Calculated properties

Q: What does r2SCAN give for tin substituting for gallium near the interface of amorphous HfO2 on amorphous InGa3Zn2O8 (distance from interface 1 into the amorphous InGa3Zn2O8: 1.4 Å) (remark: one site in one model; shallow levels aren't counted; includes a wider rearrangement of the stack)?
A: The equilibrium charge state over the entire bandgap of amorphous InGa3Zn2O8 is 1 e.

Q: What does TASK give for vacant O site near the boundary between non-crystalline Al2O3 and non-crystalline InGa3Zn2O8 (1.1 Å from interface 1 in a-InGa3Zn2O8, coordinated by 2 Ga and 1 In) (remark: one site in one model; shallow levels aren't counted; a lower structure may be missing)?
A: The equilibrium charge state over the entire bandgap of amorphous InGa3Zn2O8 is 2 e.